RbPb4Bi3 (R-3m); r²SCAN, from the Fermi surface; mean plasma energy ħω_p 3.44 eV
intermetallic Zr<sub>6</sub>RuBi<sub>2</sub> (P-62m); r²SCAN, from the Fermi surface; mean plasma energy ħω_p 2.93 eV
RbIr<sub>4</sub>P<sub>3</sub> (rubidium iridium phosphide) (P4/mmm); r²SCAN, from the Fermi surface; mean plasma energy ħω_p 3.98 eV
Bi<sub>2</sub>Ni<sub>9</sub>S<sub>8</sub> (bismuth nickel sulfide) (P4/mmm); r²SCAN+rVV10, from the Fermi surface; mean plasma energy ħω_p 2.13 eV
Zr<sub>2</sub>InN (zirconium indium nitride) (P6<sub>3</sub>/mmc); r²SCAN, from the Fermi surface; mean plasma energy ħω_p 3.65 eV
intermetallic Pd<sub>7</sub>Be (R3); PBEsol, from the Fermi surface; mean plasma energy ħω_p 2.02 eV
ThPd3 (Pm-3m); r²SCAN, from the Fermi surface; mean plasma energy ħω_p 1.98 eV
LaCu<sub>3</sub>PO (P4/nmm); r²SCAN+rVV10, from the Fermi surface; mean plasma energy ħω_p 3.53 eV
intermetallic IrPtBe<sub>3</sub> (I4mm); r²SCAN+rVV10, from the Fermi surface; mean plasma energy ħω_p 5.41 eV
Hf<sub>3</sub>HgN (hafnium mercury nitride) (Cmcm); r²SCAN+rVV10, from the Fermi surface; mean plasma energy ħω_p 3.69 eV
SrPtP (strontium platinum phosphide) (P2<sub>1</sub>3); r²SCAN, from the Fermi surface; mean plasma energy ħω_p 1.38 eV
NaRe<sub>2</sub>O<sub>6</sub> (sodium rhenium oxide) (Fm-3m); r²SCAN, from the Fermi surface; mean plasma energy ħω_p 5.89 eV
intermetallic ThMn<sub>2</sub>Al<sub>3</sub> (P6/mmm); r²SCAN, from the Fermi surface; mean plasma energy ħω_p 4.16 eV
KCu<sub>4</sub>S<sub>3</sub> (potassium copper sulfide) (P4/mmm); r²SCAN+rVV10, from the Fermi surface; mean plasma energy ħω_p 2.23 eV
Nb<sub>4</sub>VTe<sub>4</sub> (niobium vanadium telluride) (I4/m); r²SCAN, from the Fermi surface; mean plasma energy ħω_p 1.34 eV
CaIn<sub>5</sub>N<sub>2</sub> (calcium indium nitride) (P-3m1); r²SCAN+rVV10, from the Fermi surface; mean plasma energy ħω_p 4.10 eV